Calculated properties

## hexagonal Zr₂I₃Br₃ (P6̄2m, #189)
r2SCAN+rVV10 shifted to the HSE06 gap results
optical absorption coefficient for vertical transitions at a wavelength of 589 nm: 20 per μm

## triclinic RbHfH₂Cl₈ (P1̄, #2)
r2SCAN+rVV10 shifted to the HSE06 gap results
optical absorption coefficient for vertical transitions at a wavelength of 589 nm: 9.9 per μm

## monoclinic V₂P₃O₁₀ (P2₁/m, #11)
r2SCAN+U shifted to the HSE06 gap results
optical absorption coefficient for vertical transitions at a wavelength of 589 nm: 22 per μm

## orthorhombic KAgPuS₃ (potassium silver plutonium sulfide) (Cmcm, #63)
r2SCAN+rVV10 shifted to the HSE06 gap results
optical absorption coefficient for vertical transitions at a wavelength of 589 nm: 20 per μm

## orthorhombic Rb₂PtP₂ (rubidium platinum phosphide) (Cmcm, #63)
r2SCAN+rVV10 shifted to the HSE06 gap results
optical absorption coefficient for vertical transitions at a wavelength of 589 nm: 7.0 per μm

## KAuTe (Pmma)
r2SCAN+rVV10 shifted to the HSE06 gap results
optical absorption coefficient for vertical transitions at a wavelength of 589 nm: 15 per μm

## orthorhombic barium triselenide (P2₁2₁2, #18)
r2SCAN+rVV10 shifted to the HSE06 gap results
optical absorption coefficient for vertical transitions at a wavelength of 589 nm: 28 per μm

## hexagonal Rb₂Na₃CuAs₂ (rubidium sodium copper arsenide) (P6₃/mmc, #194)
r2SCAN+rVV10 shifted to the HSE06 gap results
optical absorption coefficient for vertical transitions at a wavelength of 589 nm: 7.1 per μm